Simulation summary

* (110)-oriented KO surface in Cmce, 7.2 Å film: SCAN+rVV10 calculated band gap 1.69 eV
* Sc$_4$CNSeS in P2/m: r2SCAN calculated band gap 0.00 eV
* (010)-oriented TaNb$_2$Mo$_3$ surface in Cmm2, 11.4 Å film: HSE06 calculated band gap 0.00 eV
* (010)-oriented AgHgSI surface in P2$_1$2$_1$2$_1$, 7.6 Å film: HSEsol calculated band gap 2.81 eV
* L12 TiRh$_3$: HSE06 calculated band gap 0.00 eV [experimental value: band gap = 0 eV (a metal, no gap)]
* CoNi in C2/m: PBEsol+SOC calculated band gap 0.00 eV
* (010)-oriented HfNiP surface in Pnma, 3.7 Å film: TM calculated band gap 0.00 eV
* (100)-oriented Ni$_6$SnSe$_2$ surface in I4mm, 7.3 Å film: HSE06 calculated band gap 0.00 eV
* (010)-oriented ordered Cd$_{0.8}$Zn$_{0.2}$S$_{0.8}$Se$_{0.2}$ surface in Imm2, 6.1 Å film: r2SCAN calculated band gap 1.91 eV
* SnGe$_5$Se$_3$TeS$_2$ in Cm: r2SCAN calculated band gap 0.18 eV
* In$_5$AlP$_4$Sb$_2$ in Pm: MN15 calculated band gap 1.52 eV
* Hf$_2$Co$_2$Au in P4/mbm: HISS calculated band gap 0.00 eV
* Cs2ReFBr5 in I4mm, (100) surface, 3.7 Å film: HSE06 (remark: not the ground state) calculated band gap 2.91 eV
* (100)-oriented MoAl surface in P4/nmm, 4.8 Å film: HSE06 calculated band gap 0.00 eV
* ZrVS$_2$Se$_2$ in P2/m, nanosheet, 2 layers: TASK calculated band gap 0.00 eV
* (110)-oriented Ca$_2$Pd$_2$In$_3$ surface in C2/m, 8.0 Å film: HSE06 calculated band gap 0.00 eV